hybrid DFT (HSE06) run on GaN, pair made of a B dopant on a Ga site and a Ga vacancy defect (BGa–VGa), charge -2, spin 1/2, about C1 symmetry, nucleus: Ga with 4 N at 1.93 to 1.99 Å, 4.36 Å from the atom with the most spin finished: quadrupole coupling eQVzz/h of ⁶⁹Ga = 7.66 MHz, field-gradient asymmetry η = 0.65, net spin on the atom (in its Voronoi cell) = 0.011 electrons, net s spin on the atom (in its PAW sphere) = 0.002 electrons, net p spin on the atom (in its PAW sphere) = 0.009 electrons, net d spin on the atom (in its PAW sphere) = 0.001 electrons
DD-PBE0 on HSE06 geometries run on InGaZnO4 (P2/m), Li on Zn's site next to N on O's site, Ga and Zn ordered in rows, charge +1, spin 1/2, on the O site with 2 Ga and 2 Zn at a mean 2.03 Å, about C1 symmetry, nucleus: Ga with 4 O at 1.87 to 2.06 Å and 1 N at 2.10 Å, 2.1 Å from the atom with the most spin (remark: this charge is never the stable one) finished: quadrupole coupling eQVzz/h of ⁶⁹Ga = 19.8 MHz, net spin on the atom (in its Voronoi cell) = 0.012 electrons
hybrid DFT (HSE06) run on monoclinic Ga2O3, pair made of a F dopant on an O site and a Ga vacancy defect (FO–VGa), charge -1, spin 1/2, on the Ga site with 4 O at a mean 1.84 Å and the O site with 3 Ga at a mean 1.91 Å, about Cs symmetry, nucleus: Ga with 4 O at 1.82 to 1.86 Å, 4.28 Å from the atom with the most spin finished: quadrupole coupling eQVzz/h of ⁶⁹Ga = 15.8 MHz, field-gradient asymmetry η = 0.74, net spin on the atom (in its Voronoi cell) = 0.000 electrons